First-principles data

When LaLiS2 (P-3m1) is calculated with PBEsol (remark: without LO-TO splitting), the highest zone-center phonon is 342 cm⁻¹.